DFT results

r²SCAN+rVV10 gives rhombohedral Y2RhTe [R3m, #160] a density of states at the Fermi level of 0.61 per eV per atom. r²SCAN+rVV10 gives monoclinic CaTeS2Br [P21/m, #11] a nearest-neighbour Te–S distance of 2.42 Å, a nearest-neighbour Ca–S distance of 2.80 Å and a nearest-neighbour Ca–Br distance of 2.88 Å. r²SCAN+rVV10 predicts that WTe2 [P-6m2] has a heat of formation of -0.1 eV per atom. As measured, WTe2 (Pmn21) has a formation enthalpy of -38 kJ/mol (single crystal, 298.15 K, fluorine combustion calorimetry). r2SCAN gives Hf2RuPt [Cmcm] a total DOS at the Fermi energy calculated with SOC of 0.28 per eV per atom and a cohesive energy per atom with spin-orbit coupling (SOC) of 6.82 eV per atom.